* reaction HCl* + O* → OH* + Cl* on Si-terminated C54-TiSi2(111): harmonic transition-state theory on optB88-vdW//rev-vdW-DF2 (remark: the same calculation in rev-vdW-DF2 missed its lab check on barriers; a lower minimum lies just before the saddle) log10 k_fwd (s⁻¹ per site, unit coverages) at 200 °C 12.3, log10 k_fwd (s⁻¹ per site, unit coverages) at 300 °C 12.2, log10 k_fwd (s⁻¹ per site, unit coverages) at 400 °C 12.1
* the reaction Al(CH3)Cl2* → Al(CH3)Cl* + Cl* on Ru(0001): harmonic transition-state theory on optB88-vdW//rev-vdW-DF2 (remark: the same calculation in rev-vdW-DF2 missed its lab check on barriers; a bond is so stretched that an adsorbate may be little more than its pieces; the path may not begin at the reactant's pose; no saddle, as the path falls straight to the products) log10 kf(200 °C) in s⁻¹ 11.6, log10 kf(300 °C) in s⁻¹ 11.7, log10 kf(400 °C) in s⁻¹ 11.8
* splitting of CH3CH* into co-products CH3* and CH* on the (110) face of molybdenum: harmonic transition-state theory on r2SCAN+rVV10//rev-vdW-DF2 (remark: the same calculation in rev-vdW-DF2 missed its lab check on barriers) log10 kf(200 °C) in s⁻¹ 3.2, log10 kf(300 °C) in s⁻¹ 5.0, log10 kf(400 °C) in s⁻¹ 6.3, log10 of the backward rate constant in site⁻¹ s⁻¹ at 300 °C and unit coverages -4.3
* reaction NH3* + Cl* → NH2* + HCl* on the W(110) surface: harmonic transition-state theory on rev-vdW-DF2 (remark: this method missed its lab check on barriers; only an estimate, as no saddle converged) log10 k_fwd (s⁻¹ per site, unit coverages) at 200 °C -4.9, log10 k_fwd (s⁻¹ per site, unit coverages) at 300 °C -1.9, log10 k_fwd (s⁻¹ per site, unit coverages) at 400 °C 0.2, log10 of the backward rate constant in site⁻¹ s⁻¹ at 300 °C and unit coverages 9.7